Simulation summary

* monoclinic Al2SiO5 in C2/c: r²SCAN net moment 0.0 μB per atom
* triclinic CaNiScO4 in P-1: r²SCAN+U (remark: the magnetic order is undecided) net moment 0.1 μB per atom
* rhombohedral PbSi6 in R-3: r²SCAN net moment 0.0 μB per atom
* hexagonal Ba3Cu2Ga in P63/mmc: r²SCAN (remark: the magnetic order is undecided) net moment 0.0 μB per atom